## Sr5Ti4O13:Ba (Ruddlesden-Popper structure, 2 Ba in place of Sr per 2 f.u.), lowest arrangement found, stress-free, space group Cm
r2SCAN+rVV10 results
remark: not checked against measurements
O contribution to the valence band maximum: 0.99
Ti contribution to the conduction band minimum: 0.95